Calculated properties

formula, symmetry, theory, result
NaBi₆O₄(AsO₄)₄, #2, r2SCAN meta-GGA, mean Bader basin volume (Na) 8.5 Å³; mean Bader basin volume (Bi) 18.3 Å³; mean Bader basin volume (As) 7.7 Å³; mean Bader basin volume (O) 14.7 Å³
NbHTeSe, #160, r2SCAN+rVV10, mean Bader basin volume (Nb) 12.6 Å³; mean Bader basin volume (H) 4.8 Å³; mean Bader basin volume (Te) 30.5 Å³; mean Bader basin volume (Se) 27.0 Å³
PbGa₂I₆, #146, r2SCAN+rVV10, mean Bader basin volume (Pb) 27.9 Å³; mean Bader basin volume (Ga) 17.5 Å³; mean Bader basin volume (I) 49.6 Å³
Ti2Rh3Zn2, C2/m, r2SCAN meta-GGA, mean Bader basin volume (Ti) 9.3 Å³; mean Bader basin volume (Rh) 18.6 Å³; mean Bader basin volume (Zn) 13.3 Å³
Be₃Fe₄Si₃O₁₂Se, #3, r2SCAN+U, mean Bader basin volume (Be) 1.4 Å³; mean Bader basin volume (Fe) 12.5 Å³; mean Bader basin volume (Si) 2.8 Å³; mean Bader basin volume (O) 15.3 Å³; mean Bader basin volume (Se) 36.3 Å³
Sr2Mg4InGe3, P-4m2, r2SCAN meta-GGA, mean Bader basin volume (Sr) 21.3 Å³; mean Bader basin volume (Mg) 7.7 Å³; mean Bader basin volume (In) 37.7 Å³; mean Bader basin volume (Ge) 44.0 Å³
RhVSe₄, #31, r2SCAN+rVV10, mean Bader basin volume (Rh) 14.7 Å³; mean Bader basin volume (V) 9.4 Å³; mean Bader basin volume (Se) 24.5 Å³
MnPd₃Pt, #63, r2SCAN meta-GGA, mean Bader basin volume (Mn) 10.4 Å³; mean Bader basin volume (Pd) 15.8 Å³; mean Bader basin volume (Pt) 17.4 Å³
Ba₄N, #2, r2SCAN+rVV10, mean Bader basin volume (Ba) 54.5 Å³; mean Bader basin volume (N) 23.3 Å³
RbScSe4, P4/nbm, r2SCAN+rVV10, mean Bader basin volume (Rb) 28.3 Å³; mean Bader basin volume (Sc) 11.0 Å³; mean Bader basin volume (Se) 28.9 Å³
TiMoCr₄, #216, r2SCAN meta-GGA, mean Bader basin volume (Ti) 9.8 Å³; mean Bader basin volume (Mo) 17.3 Å³; mean Bader basin volume (Cr) 12.8 Å³
La2SnSb, Cmcm, r2SCAN+rVV10, mean Bader basin volume (La) 25.5 Å³; mean Bader basin volume (Sn) 38.3 Å³; mean Bader basin volume (Sb) 44.8 Å³
Hf₂VSi₂, #127, r2SCAN meta-GGA, mean Bader basin volume (Hf) 14.6 Å³; mean Bader basin volume (V) 13.8 Å³; mean Bader basin volume (Si) 19.7 Å³
TmZnSn₂, #129, r2SCAN meta-GGA, mean Bader basin volume (Tm) 16.9 Å³; mean Bader basin volume (Zn) 17.4 Å³; mean Bader basin volume (Sn) 27.9 Å³
Sc₂MnFeGe₂C, #8, r2SCAN meta-GGA, mean Bader basin volume (Sc) 10.9 Å³; mean Bader basin volume (Mn) 12.2 Å³; mean Bader basin volume (Fe) 12.8 Å³; mean Bader basin volume (Ge) 21.8 Å³; mean Bader basin volume (C) 14.0 Å³
Cs5SbO, Immm, r2SCAN+rVV10, mean Bader basin volume (Cs) 40.4 Å³; mean Bader basin volume (Sb) 71.1 Å³; mean Bader basin volume (O) 18.6 Å³
Y₆Rh₅Au, #65, r2SCAN meta-GGA, mean Bader basin volume (Y) 14.7 Å³; mean Bader basin volume (Rh) 25.9 Å³; mean Bader basin volume (Au) 27.4 Å³
La₃Pd₈Au, #160, r2SCAN meta-GGA, mean Bader basin volume (La) 20.3 Å³; mean Bader basin volume (Pd) 18.5 Å³; mean Bader basin volume (Au) 23.0 Å³
YNi₄ZnAl₂, #166, r2SCAN meta-GGA, mean Bader basin volume (Y) 15.5 Å³; mean Bader basin volume (Ni) 17.9 Å³; mean Bader basin volume (Zn) 11.0 Å³; mean Bader basin volume (Al) 7.7 Å³
Sr₃Pt₄In₄, #71, r2SCAN meta-GGA, mean Bader basin volume (Sr) 18.4 Å³; mean Bader basin volume (Pt) 29.9 Å³; mean Bader basin volume (In) 21.3 Å³
CaLa₂Co₄Ga₂, #12, r2SCAN meta-GGA, mean Bader basin volume (Ca) 15.4 Å³; mean Bader basin volume (La) 24.0 Å³; mean Bader basin volume (Co) 18.7 Å³; mean Bader basin volume (Ga) 20.6 Å³
Ba4PtTi3O12, P3m1, r2SCAN meta-GGA, mean Bader basin volume (Ba) 21.3 Å³; mean Bader basin volume (Pt) 12.0 Å³; mean Bader basin volume (Ti) 6.9 Å³; mean Bader basin volume (O) 12.4 Å³
K2SrZrSe4, P2/m, r2SCAN+rVV10, mean Bader basin volume (K) 21.7 Å³; mean Bader basin volume (Sr) 18.7 Å³; mean Bader basin volume (Zr) 14.2 Å³; mean Bader basin volume (Se) 38.8 Å³
LiZr2Cd5, I4/mmm, r2SCAN meta-GGA, mean Bader basin volume (Li) 3.8 Å³; mean Bader basin volume (Zr) 18.5 Å³; mean Bader basin volume (Cd) 24.5 Å³
Sr₂Ir₂Al, #71, r2SCAN meta-GGA, mean Bader basin volume (Sr) 18.9 Å³; mean Bader basin volume (Ir) 32.2 Å³; mean Bader basin volume (Al) 11.5 Å³
SrCo(PO₄)₂, #12, r2SCAN+U, mean Bader basin volume (Sr) 17.3 Å³; mean Bader basin volume (Co) 6.5 Å³; mean Bader basin volume (P) 2.8 Å³; mean Bader basin volume (O) 14.1 Å³
RbNaOsO4, I-4, r2SCAN meta-GGA, mean Bader basin volume (Rb) 26.8 Å³; mean Bader basin volume (Na) 9.6 Å³; mean Bader basin volume (Os) 18.3 Å³; mean Bader basin volume (O) 19.3 Å³
ordered LaGa₁.₅Al₂.₅, #115, r2SCAN meta-GGA, mean Bader basin volume (La) 23.7 Å³; mean Bader basin volume (Ga) 23.4 Å³; mean Bader basin volume (Al) 17.9 Å³
C₁₃H₉MnNO₅, #74, r2SCAN+rVV10, mean Bader basin volume (N) 9.6 Å³; mean Bader basin volume (H) 6.4 Å³; mean Bader basin volume (Mn) 9.5 Å³; mean Bader basin volume (C) 10.5 Å³; mean Bader basin volume (O) 15.1 Å³
La₁₂MgNi₆, #204, r2SCAN meta-GGA, mean Bader basin volume (La) 29.8 Å³; mean Bader basin volume (Mg) 37.6 Å³; mean Bader basin volume (Ni) 23.0 Å³
Bi₄SnS₇, #8, r2SCAN+rVV10, mean Bader basin volume (Bi) 22.3 Å³; mean Bader basin volume (Sn) 21.0 Å³; mean Bader basin volume (S) 27.5 Å³
TiIr₃Al₂, #123, r2SCAN meta-GGA, mean Bader basin volume (Ti) 9.0 Å³; mean Bader basin volume (Ir) 22.1 Å³; mean Bader basin volume (Al) 4.2 Å³